Computed values

crystal & symmetry & method & E$_{form}$ [eV atom⁻¹] \\
\hline
orthorhombic CsCuO$_2$ & Cmcm & SevenNet-0 (machine-learned potential) & -1.04 \\
trigonal ordered Cd$_{0.5}$Mg$_{0.5}$S$_{0.5}$Se$_{0.5}$ & P3m1 & PET-OMAD-S+D3(BJ) (machine-learned potential) & -0.96 \\
rhombohedral B$_4$Cr$_3$LuO$_{12}$ & R32 & PBE+U & -2.84 \\
In2Au2O3Se3 & C2 & PBEsol & -0.52 \\